Computed values

Calculations on CrV3Se8 [R-3m, no. 166] with r2SCAN+rVV10 (remark: doubtful: the cells may differ in a second way, such as a distortion that only some of them made, so their differences needn't come from the stated change) yield a DOS within ~0.4 eV of EF of 0.515 states/eV per atom, an electron spin polarization in an energy window around EF of 75.06 % and a maximum atom-resolved spin moment of 2.793 μB.